DFT results

freestanding (100)-oriented ZrO₂ thin film 6 cation layers thick, cut from the ferroelectric orthorhombic Pca2_1 phase, polarization axis c, -3% applied biaxial strain, adsorbate-free by HSE06 on r2SCAN+rVV10 geometries (remark: not checked against measurements) -> surface energy (mean of both faces, relative to the equally strained crystal) 1.42 J/m², E − E_bulk(monoclinic P21/c, unstrained) 498.0 meV per cation, bulk energy change from the unstrained monoclinic (P21/c) phase to the parent crystal at the slab's strain 141.4 meV per cation, abs(E_vac(top face) − E_vac(bottom face)) 0.00 eV
Pbcn HfO₂ (100) slab in vacuum (6 cation layers), orientation given for a 4.9 × 5.7 × 5.2 Å bulk cell, top and bottom each with 1 × (O exchanged for 2 F) per 30 Å² by LDA on r2SCAN+rVV10 geometries (remark: not checked against measurements) -> surface energy (mean of both faces, relative to the crystal and free HF and H2O at 0 K) 0.57 J/m², energy measured from bulk monoclinic (P21/c) and reservoirs of free HF and H₂O at 0 K 362.3 meV per cation, ΔE_bulk of the parent phase relative to the m-phase (P21/c) 184.9 meV per cation, reaction energy relative to the bare film per O replaced by 2 F, consuming HF and releasing H₂O (negative if favorable) -2.876 eV, abs(E_vac(top face) − E_vac(bottom face)) 0.00 eV
Pbcn Hf₀.₅Zr₀.₅O₂ (011) slab in vacuum (8 cation layers), Miller indices referred to a 4.9 × 5.7 × 5.2 Å cell, alternating Hf and Zr planes, clean surface by PBEsol on r2SCAN+rVV10 geometries (remark: not checked against measurements) -> surface energy (mean of both faces) 1.58 J/m², excess energy over the monoclinic bulk crystal (space group P21/c) 618.3 meV per cation, ΔE_bulk of the parent phase relative to the m-phase (P21/c) 146.2 meV per cation, abs(E_vac(top face) − E_vac(bottom face)) 0.27 eV